Simulation summary

- amorphous SiO2 with 4.1 OH per nm², band of the skeletal bend at N bonded to two C and Hf (mixed with the skeletal bend at Hf bonded to two N and two O; one mode per cell) at the reacting site before the step (O)2Hf(NEtMe)2* + H2O → (O)2Hf(NEtMe)(OH)* + HNEtMe (earlier: Hf(NEtMe)4 binds at O-H and loses NEtMe as HNEtMe, then the grafted group loses NEtMe as HNEtMe to another O-H), 1.5 nm² cell: r2SCAN+rVV10 (remark: not checked against measurements; one small patch, and a learned potential made the glass) IR intensity per cell with the field normal to the surface 5.5 km/mol